Simulation summary

PdGaSn (F-43m), (331) surface by DFT (r2SCAN) -> surface energy σ 0.83 J/m²
wurtzite InN (P63mc), (10-10) surface by r²SCAN+rVV10 -> surface energy σ 1.64 J/m²
anticotunnite Na₂S, (210)-oriented surface by DFT (r2SCAN) -> surface energy σ 0.48 J/m²
V₁₆Cd₈C₁₁ (P2/m), (001)-oriented surface by DFT (r2SCAN) -> surface energy σ 0.66 J/m²
AcVO₄ (Cmce), (100)-oriented surface by DFT (r2SCAN) -> surface energy σ 0.52 J/m²
LuTi4C2O4 (P2/m), (101) surface by DFT (r2SCAN) -> surface energy σ 1.48 J/m²
Hf₂Ta₂C₃N (P4/mmm), (001)-oriented surface by DFT (r2SCAN) -> surface energy σ 1.71 J/m²
Mg4InGa7Te16 (P-4), (001) surface by DFT (r2SCAN) -> surface energy σ 0.52 J/m²